commensurately grown Si₀.₅Ge₀.₅ on the (001) surface of silicon, Ge atom (bonded to 1 Si at 2.42 Å and 2 Ge at 2.45 to 2.60 Å; 2.0 Å from the defect's centre; 4.9 Å into the Si0.5Ge0.5 from the interface) at a Si vacancy (charge 0; 3.5 Å into the Si0.5Ge0.5 from the interface) in a stack; HSE06 hybrid DFT (remark: one small model of the interface); Ge IAO charge (ground state) -0.04 e